Calculated properties

## lithium cadmium germanide Li2CdGe (Fm-3m, #225), (110) slab, 9.0 Å thick
DFT-LDA results
density of states within about 0.2 eV of the Fermi level: 0.256 states/eV per atom

## intermetallic VRh3Ga2 (P4/mmm, #123), (110) slab, 8.0 Å thick
HSE results
density of states within about 0.2 eV of the Fermi level: 0.428 states/eV per atom

## intermetallic AgAuCuSn (P21/m, #11), (010) slab, 9.0 Å thick
r²SCAN results
density of states within about 0.2 eV of the Fermi level: 0.311 states/eV per atom

## intermetallic ScAuIn (P-6m2, #187)
DFT-LDA results
density of states within about 0.2 eV of the Fermi level: 0.782 states/eV per atom
mean Fermi velocity: 4.234 10⁵ m/s